At the r2SCAN+rVV10 level, Cs₂Li₂ThTe₄ [C2/m, no. 12] shows a u_rms(Th) along a at 298 K of 0.099 Å, a u_rms(Th) along b at 298 K of 0.093 Å, an rms thermal displacement of Th atoms parallel to c at 298 K of 0.111 Å, a u_rms(Te) along a at 298 K of 0.119 Å, a u_rms(Te) along b at 298 K of 0.116 Å and an rms thermal displacement of Te atoms parallel to c at 298 K of 0.126 Å. At the r2SCAN+rVV10 and r2SCAN level, KPrSiSe4 [P21] shows an elastic constant C44 of 10.6 GPa, an elastic constant C55 of 14.1 GPa, an elastic constant C66 of 14.0 GPa, an elastic constant C15 of -9.6 GPa, an elastic constant C25 of 0.7 GPa and an elastic constant C35 of 1.7 GPa. At the HSE06 hybrid DFT level, potassium yttrium pentafluoride (K₂YF₅) [Pnma, no. 62] shows a clamped-ion dielectric permittivity ε(∞) of 2.05, an index of refraction (n) of 1.43, a birefringence δ of 0.012, a reflectance in the transparent region below the gap of 0.031 and an electronic dipole polarizability of 7.88 Å³ per formula unit. At the PBEsol+U level, spinel CoCr2O4 [Fd-3m] shows a static dielectric constant of 11.2.